Calculated properties

1. the first transition state in the aqueous cleavage of the Ge-N bond of GeF3-NHGe(OH)3 (a cluster model of the oxidised surface of a nitride of Ge) by HCl, 3 further explicit waters, etchant at 1 mol/L, its parts already together, associative path; at this point: Ge-Cl forms: B3LYP-D4/C-PCM germanium–nitrogen separation along the bond to the leaving group 1.784 Å, magnitude of the imaginary frequency ν‡ 44 cm-1, length of the forming Ge–Cl bond 3.305 Å, bond angle between the attacking and departing groups 72 deg
2. protolytic elimination of HCl from GeCl2(NH2)2 + NH3 to form GeCl(NH2)3 in the gas phase: ωB97X-D3(BJ) r(Ge–N) for the bond formed in the first product 1.82 Å, Ge–N Mayer bond order in the first product (new bond) 1.16, Hirshfeld charge q(Ge) in the first product 0.52 e, d(H–Cl) of the new bond in the second product 1.28 Å, Mayer bond order (MBO) of the newly formed H–Cl bond in the second product 0.99